TiTa6C3S6 in C2/m by r²SCAN → shear elastic modulus 89.1 GPa, elastic modulus 215 GPa, Poisson's ratio σ 0.21, calculated density 9.10 g/cm^3, modulus of hydrostatic compression 119 GPa, universal elastic anisotropy index 0.26